DFT results

Within LAK on r²SCAN geometries, an O atom (bonded to 4 Zn; 3.37 Å from the defect) at an O vacancy (charge +2; the missing O was bonded to 1 In and 3 Zn; nearest metals In at 2.1 Å, Zn at 2.3 Å, Zn at 2.7 Å, Zn at 3.1 Å and Zn at 3.2 Å) in indium zinc oxide (amorphous, 1 In per 3 Zn) (remark: such values missed their lab check; a learned potential made the glass) is found to have an oxygen-17 quadrupolar coupling C_Q of 1.82 MHz.